[ωB97M-V//r²SCAN+rVV10] amorphous Ta2O5 bearing 4.7 OH per nm², with adsorbed CH4, not dissociated, surface concentration 0.79E14 cm-2 (remark: not checked against measurements; one small patch, and a learned potential made the glass; the surface is metastable, as it has a lower form): Ead (negative values indicate attraction to the surface) = -0.28 eV
[r²SCAN-D4/SMD//B3LYP-D4] F⁻-induced Sn–O bond scission in the SnO2 model cluster Sn(OH)F2-OSn(OH)3 in water, 3 extra explicit H2O, [etchant] = 1 M, incoming ligand coordinates to the metal first (remark: this method missed its lab check; the vibrations don't confirm a saddle; includes the metal's uptake of water; the metal may hold too few waters; forms with a further bridge, which can be much lower, were left out): Gibbs free energy of the first transition state (Sn-F bond formation and H transfer) relative to the separated reactants at 25 °C = -110.5 kJ/mol
[transition-state theory on RPBE with r²SCAN+rVV10's prefactor] a single Co adatom on Cu(110) under 3% of biaxial compression (remark: not checked against measurements; the prefactor is assumed, and may be tenfold off): rate constant kex(25 °C) per path for exchange with a surface atom = 3.3e+09 s⁻¹, rate constant kex(100 °C) per path for exchange with a surface atom = 1.4e+10 s⁻¹, rate constant kex(250 °C) per path for exchange with a surface atom = 7.6e+10 s⁻¹, rate constant kex(400 °C) per path for exchange with a surface atom = 1.9e+11 s⁻¹
[rev-vdW-DF2] I adatom on Si-terminated Mo5Si3(110) (remark: this method missed its lab check on binding energies): adsorption free energy in the harmonic approximation at 200 °C and 10 Pa = -2.09 eV, adsorption free energy in the harmonic approximation at 300 °C and 10 Pa = -1.88 eV, adsorption free energy in the harmonic approximation at 400 °C and 10 Pa = -1.68 eV
[r²SCAN+rVV10] In-doped wurtzite GaN with In on 8.33% of cation sites, -3% biaxially strained (0001) film, disorder represented by a single Ga44In4N48 SQS, concerted polarization flip through the flat-layered hexagonal structure: average volume per cation in the transition-state structure = 24.61 Å³, (c/a)_TS = 1.888, calculated band gap (at the transition state) = 1.7 eV
[r²SCAN+rVV10//rev-vdW-DF2] atomic N on acac-precovered Ir(111) (3.1 acac/nm²), 1.61 nm² cell, acac: acetylacetonate (remark: the same calculation in rev-vdW-DF2 missed its lab check on clean surfaces; the layer rearranges into a lower form than its reference; the search may have missed a lower arrangement of the layer; the clean surface's cell may differ in width): adsorption energy penalty vs. the clean surface (positive = weaker binding) = 0.28 eV
[LAK on r²SCAN geometries] amorphous In-Ga-Zn oxide (In:Ga:Zn = 5:1:6), O atom (bonded to 2 In, 1 Ga and 1 Zn; to 1 In, 1 Ga and 1 Zn without the defect; 2.93 Å from the defect) at interstitial H (charge -1; as a hydroxyl; nearest metals Zn at 2.4 Å, In at 2.4 Å, Zn at 2.4 Å, In at 2.5 Å and Zn at 2.9 Å) (remark: such values missed their lab check; a learned potential made the glass; the structure isn't a minimum in HSE06; it may ionize in a larger cell; metals trap two of the electrons, and in HSE06 such forms are almost never as stable as charge +1): ¹⁷O QCC (C_Q) = 2.91 MHz
[r²SCAN+rVV10] c(4×4)β reconstruction of clean AlAs(001), neutral C atom on As's site, surface cell area 1.28 nm² (remark: a carrier lies partly on the slab's underside): average C–host bond length in the topmost atomic layer = 1.96 angstrom, mean length of the C atom's bonds to the host (in the second atomic layer (a fourfold site next to two anions)) = 2.02 Å, mean length of the C atom's bonds to the host (in the second atomic layer (a threefold site next to one anion)) = 1.96 Å, mean C-host bond length, fourth atomic layer = 1.98 angstrom, average C–host bond length for C in the sixth atomic layer = 2.01 angstrom, mean length of the C atom's bonds to the host (in the eighth atomic layer) = 2.01 Å
[r²SCAN+rVV10] bare monoclinic HfO2(001), C atom (bonded to 3 H and N; C-N 1.50 Å; one of 2 alike) of intact adsorbed SiMe2(NMe2)2, coverage 0.95 per nm² (remark: the surface is metastable, as it has a lower form; a bond of the surface opens): minimum C–H bond length = 1.09 angstrom, longest C-H bond distance = 1.10 angstrom, vertical position with respect to the top non-H surface atom prior to adsorption = 1.6 angstrom
[PW6B95-D3(BJ)//ωB97X-D3(BJ)] reaction of GeH4 with SiHCl3 to form GeH3SiCl3 and H2 in the gas phase (remark: not checked against measurements): enthalpy change from reactants to products at 298 K = -5.3 kJ/mol
[HSE06 on r²SCAN geometries] non-crystalline Ga-Zn oxide of metal composition Ga:Zn = 2:1, H atom (neighbours Zn at 1.66 Å (which has 3 O), Ga at 1.83 Å (4 O); nearest O at 2.40 and 2.54 Å) at an O vacancy holding one H (charge 0; as H on metal; the missing O was bonded to 2 Ga and 2 Zn; nearest metals Zn at 1.9 Å, Ga at 2.0 Å, Zn at 2.4 Å, Ga at 2.4 Å and Zn at 3.4 Å) (remark: not checked against measurements; a learned potential made the glass; it may ionize in a larger cell; this form is never the stable one in HSE06): ¹H a_iso = 55.3 MHz, principal ¹H hyperfine coupling constant of least magnitude = 52.1 MHz, ¹H hyperfine interaction along the principal axis of second-strongest coupling = 53.4 MHz, A_max(¹H) (hyperfine principal value of largest magnitude) = 60.3 MHz
[RPBE] single nitrogen atom on the (100) face of rhodium (remark: not checked against measurements): atomic adsorption energy with respect to the isolated atom (negative means binding) = -5.175 eV
[binary-encounter-Bethe (BEB) theory on G0W0 levels//ωB97X-D3(BJ)] gaseous Et2S2, name: diethyl disulfide (remark: not checked against measurements): Maxwellian electron-impact ionization rate coefficient at Te = 2 eV = 7.3e-16 m³/s, Maxwellian electron-impact ionization rate coefficient at Te = 3 eV = 5.2e-15 m³/s, Maxwellian electron-impact ionization rate coefficient at Te = 5 eV = 3.1e-14 m³/s, Maxwellian electron-impact ionization rate coefficient at Te = 10 eV = 1.5e-13 m³/s
[HSE] bixbyite In2O3 in No. 206, Zr_In–V_In pair, charge -1, spin 1/2, on the In site with 6 O at a mean 2.18 Å and the In site with 6 O at a mean 2.19 Å, about C1 symmetry, nucleus: In with 6 O at 2.10 to 2.27 Å, 2.22 Å from the atom with the most spin (remark: this charge is never the stable one; the isotropic part lacks core polarization): isotropic part of the ¹¹⁵In hyperfine interaction = -72.2 MHz, axial hyperfine parameter b for indium-115 (with A∥ = a + 2b) = -2.58 MHz
[r²SCAN+rVV10] hydroxylated (0001) surface of α-Al2O3 at a bridging OH coverage of 15.3 nm⁻², band of the symmetric Si-C stretch of CH3 bonded to Si (one mode per cell) at the reacting site after the step O-H* + SiMe3Cl → O-SiMe3* + HCl, 1.4 nm² supercell (remark: such values missed their lab check in r2SCAN+rVV10; the product may have lower forms; less sure, as it couples to atoms that were held): ν̃_harm = 643 cm-1
[RPBE on rescaled PBEsol geometries] TiN(335) slab in No. 225, unreconstructed step, vicinal (111) with Ti-terminated terraces, lowest-energy edge in PBEsol at midway chemical potentials, least-coordinated atom N (3 neighbours), 1.3 extra N atoms per period compared with bulk and terraces (remark: not checked against measurements): surface formation energy (chemical potentials midway between the pure elements' limits) = 2.7 J m⁻²
[r²SCAN+rVV10 with HSE06 band edges] ordered Ga0.5Al0.5Sb in No. 115, Na_Ga defect, chemically ordered alloy, growth conditions giving the lowest formation energy, Δμ(Na) = -0.88 eV, Δμ(Ga) = -0.41 eV with respect to elemental Na and Ga (remark: not checked against measurements): ΔEf(q = 0) with the Fermi energy at the VBM = 2.67 eV, ΔEf(q = -1) with the Fermi energy at the VBM = 2.74 eV, ΔEf(q = -2) with the Fermi energy at the VBM = 3.13 eV, defect formation energy E^f for a mid-gap Fermi level = 2.04 eV
[LAK with a full core hole on r²SCAN geometries] amorphous mixed oxide of indium, gallium and zinc in the atomic proportions 2:3:1, O atom (neighbours Ga at 1.87 Å (which has 4 O), Ga at 1.87 Å (4 O), Ga at 1.92 Å (4 O)), no defects, quench #8, broadening = 1 eV, energy calibrated to expt. ZnO peak (remark: such values missed their lab check; a learned potential made the glass): rising-edge energy at 0.25 Mb in the O K-edge absorption spectrum = 533.11 eV, spectral centroid Ec of the oxygen K-edge absorption in the range 528 to 548 eV = 538.80 eV, energy position of peak 1 of 3 in the O K-edge X-ray absorption near-edge structure = 535.7 eV, energy of the 2nd of 3 maxima in the oxygen K-edge X-ray absorption spectrum = 540.1 eV, E_peak (O K-edge absorption, peak 3 of 3) = 542.5 eV
[HSE] interstitial H near the interface of Al2O3 on Ge(001), 6.8 Å into the Ge from interface 2, the lower (001) face of Ge against Al2O3, bonded to 2 Ge at charge +1, bonded to 1 Ge at charge -1, Fermi level at the VBM of Ge, against H2 molecules (remark: one site in one model; not checked against measurements): ΔEf, charge state +1 = 1.23 eV, ΔEf, charge state -1 = 1.93 eV
[LAK on r²SCAN geometries] non-crystalline In-Zn oxide of metal composition In:Zn = 1:2, Zn atom (bonded to 4 O; 3.93 Å from the defect) at interstitial H (charge -1; as H on metal; nearest metals Zn at 1.7 Å, In at 2.0 Å, Zn at 2.7 Å, In at 2.8 Å and Zn at 2.9 Å) (remark: such values missed their lab check; a learned potential made the glass; usually not the lowest form at this charge; includes a lasting rearrangement of the glass): ⁶⁷Zn quadrupolar coupling constant C_Q = 19.8 MHz
[HSE06 on r²SCAN+rVV10 geometries] polar orthorhombic (Pca21) ZrO2 with Er on 6.25% of the cation sites and compensating vacancies on 1.56% of the O sites, clamped to the polar phase's (001) plane at +2% biaxial strain, in its own lowest orientation, one quasi-random Zr30Er2O63 cell (remark: not checked against measurements; 4f levels left out): calculated band gap (counting any defect levels) = 4.9 eV
[GGA-PBEsol] pristine Mo(110) slab, band of the bend of OH bonded to three Mo (the lower in wavenumber of 2 such; one mode per cell) at the reacting site before the step OH* → O* + H* (earlier: OH is adsorbed alone), 1.1 nm² supercell (remark: not checked against measurements): IR band intensity per simulation cell (electric field along the surface normal) = 0.9 km/mol
[rev-vdW-DF2] hydroxyl-terminated hexagonal La2O3(0001) with a surface OH density of 10.0 nm⁻², band of the bend of OH bonded to three La (mixed with the bend of OH bonded to two La; the 3rd highest in wavenumber of 3 such; 5 modes per cell) at the reacting site before the step O-H* + MoO2Cl2 → O-MoO2Cl* + HCl, 1.2 nm² supercell (remark: such values missed their lab check in r2SCAN+rVV10; one of several forms of this termination; less sure, as it couples to atoms that were held): intensity-weighted harmonic frequency ΣI_iω_i/ΣI_i = 526 cm-1
[HSE] argutite (GeO2), Au_i defect (remark: a lower state may be missing; spin-orbit coupling matters here, and is left out; less sure for a partly filled d or f shell; a charge may not be stable; an unsure finite-size correction; the host's gap may be too narrow; this method missed its lab check): ε(5+/4+) − Ev = 0.10 eV, Ec − ε(5+/4+) = 3.68 eV
[RPBE//rev-vdW-DF2] CH3CH2I* → C2H5* + I* on Ru(0001) with 3.1 Me-amd per nm², 1.59 nm² cell, Me-amd: N,N'-dimethylacetamidinate: reverse activation energy relative to the separately adsorbed products = 1.46 eV
[r²SCAN on r²SCAN+rVV10 geometries] bare W(110), surface W atom (bonded to H and 10 W, and to C and Ga of the adsorbate; 0.1 Å above the adsorbate-free surface's top heavy atom; one of 3 alike) beside intact adsorbed GaEt3, coverage 0.88 per nm² (remark: at best metastable, as a reacted form is lower): ground-state Bader charge of W = 0.17 e, final-state Bader charge of W, including the core-hole charge = -0.44 e
[r²SCAN] wurtzite GaN, B_Ga–N_i pair, charge -1, Cs symmetry, local vibrational mode: the 5th highest of 10 (remark: may lie within the host's longitudinal optical band): ν_harm = 760 cm-1, harmonic vibrational frequency with the defect's ¹¹B replaced by ¹⁰B = 763 cm-1, ν̃_harm (¹⁴N → ¹⁵N at the defect's N) = 758 cm-1
[ωB97M-V//ωB97X-D3(BJ)] gas-phase abstraction from RuF5 by GeH3 to form RuF4 and GeH3F (remark: this method missed its lab check on transition metals' reaction enthalpies): enthalpy change from reactants to products at 298 K = -292.9 kJ/mol, ΔG of reaction at 100 °C and 1 bar = -294.5 kJ/mol, ΔG of reaction at 200 °C and 1 bar = -294.6 kJ/mol, ΔG of reaction at 300 °C and 1 bar = -294.6 kJ/mol, ΔG of reaction at 400 °C and 1 bar = -294.5 kJ/mol
[RPBE//r²SCAN+rVV10] LiF(100) slab, ligand transfer F* + Ti(NMe2)4 → NMe2* + TiF(NMe2)3, which hands NMe2 to a top Li atom (originally bonded to 5 F), surface unit cell of 1.18 nm² (remark: not checked against measurements): adsorption energy before reaction (negative if bound) = 0.80 eV, energy change of reaction, separated reactants to products after desorption = 1.71 eV, reaction energy from the separated reactants to the adsorbed products, before desorption = 3.33 eV, reaction energy of the product desorption step = -1.62 eV
[binary-encounter-Bethe (BEB) theory on G0W0 levels//ωB97X-D3(BJ)] gaseous RhCl3, name: rhodium trichloride (remark: not checked against measurements; a ground state's spin is unsure): electron-impact total ionization cross section (TICS) at 12 eV = 0.470 Å², electron-impact total ionization cross section (TICS) at 15 eV = 2.46 Å², electron-impact total ionization cross section (TICS) at 20 eV = 6.28 Å², electron-impact total ionization cross section (TICS) at 30 eV = 11.2 Å², electron-impact total ionization cross section (TICS) at 50 eV = 15.0 Å², electron-impact total ionization cross section (TICS) at 70 eV = 15.8 Å²
[r²SCAN with HSE06 band edges] hawleyite (CdS), Te_S defect, at the chemical-potential limit giving the lowest formation energy, Δμ(Te) = 0 eV, Δμ(S) = -0.48 eV (elemental references) (remark: not checked against measurements): ΔEf(q = +2) with the Fermi energy at the VBM = 0.29 eV, ΔEf(q = +1) with the Fermi energy at the VBM = 0.10 eV, ΔEf(q = 0) with the Fermi energy at the VBM = 0.29 eV, defect formation energy E^f for a mid-gap Fermi level = 0.29 eV
[r²SCAN+rVV10//rev-vdW-DF2] reaction 3 AlH3(N(CH3)3)(g) + 1/2 [Cu(Me-amd)]2(g) → CuAl2(s) + AlH2(Me-amd)(g) + 3 N(CH3)3(g) + 7/2 H2(g), Me-amd: N,N'-dimethylacetamidinate (remark: this method missed its lab check, putting depositions too far uphill): reaction free energy at 200 °C with each gas at 1 bar = -4.31 eV, reaction free energy at 300 °C with each gas at 1 bar = -4.82 eV, reaction free energy at 400 °C with each gas at 1 bar = -5.34 eV